Computed values

## Cu$_{2}$MnBr$_{8}$ [P$\bar{1}$, No. 2]
r2SCAN+U+rVV10 results
ΔH$_{f}$: -0.51 eV atom⁻¹

## Sr$_{3}$Mg$_{8}$Zn$_{3}$ [Immm, No. 71]
DFT (r2SCAN) results
ΔH$_{f}$: -0.07 eV atom⁻¹

## Cs2KTlSb2 [Ibam]
r2SCAN+rVV10 results
ΔH$_{f}$: -0.53 eV atom⁻¹

## Li$_{2}$PdAuCd$_{4}$ [P4/mmm, No. 123]
DFT (r2SCAN) results
ΔH$_{f}$: -0.39 eV atom⁻¹

## Zr$_{2}$Ru$_{3}$Ga$_{2}$ [C2/m, No. 12]
DFT (r2SCAN) results
ΔH$_{f}$: -0.56 eV atom⁻¹

## BP (boron phosphide) [R$\bar{3}$m, No. 166]
DFT (r2SCAN) results
ΔH$_{f}$: -0.38 eV atom⁻¹
observed: BP (cubic, F-43m): formation enthalpy = -29 kcal/mol (295 K, from violet phosphorus)

## K$_{2}$NpHfO$_{6}$ [Fm$\bar{3}$m, No. 225]
DFT (r2SCAN) results
ΔH$_{f}$: -3.04 eV atom⁻¹

## KCuMnCl$_{6}$ [C2, No. 5]
r2SCAN+U+rVV10 results
ΔH$_{f}$: -1.30 eV atom⁻¹